DFT results

orthorhombic intermetallic Ti$_{5}$Os (Cmmm, #65), (150) face; r2SCAN meta-GGA; work function 3.67 eV
orthorhombic InGaP$_{2}$S$_{8}$ (P222, #16); DD-r2SCANH with spin-orbit coupling; calculated band gap 4.57 eV
monoclinic Cu$_{2}$CdSnSeS$_{3}$ (Cm, #8); HSE06 hybrid DFT; calculated band gap 1.00 eV
tetragonal lanthanum tin oxide (La$_{10}$Sn$_{4}$O$_{3}$) (I4/mmm, #139); DFT (PBEsol); volume 26.3 Å³/atom